Simulation summary

## Sn₃TiS₄Te₄ (C2), (100) biaxial strain, ε = +0.75%
r2SCAN results
cell length a: 12.87 Å
b-axis lattice constant: 7.858 Å
cell parameter along the c axis: 7.781 Å
density ρ: 5.122 g/cm³
mean nearest-neighbor separation: 2.633 Å
distance from sulfur to the closest atom in its first coordination shell: 2.415 Å